r2SCAN+rVV10 gives hydroxylated β-Ga2O3(010) (5.8 terminal + 5.8 bridging OH per nm²) with adsorbed CF2 (0.73 intact molecules per nm²) (remark: at best metastable, as a reacted form is lower in r2SCAN+rVV10; a bond of the surface opens) a surface deformation energy of 3.77 eV, an adsorbate deformation energy of 0.61 eV, an interaction energy between the distorted adsorbate and distorted surface of -6.19 eV, a non-local van der Waals contribution to the adsorption energy of -0.21 eV, a change in vibrational zero-point energy (ZPE) due to adsorption of 0.11 eV and a maximum harmonic frequency of the adsorbate of 1287 1/cm.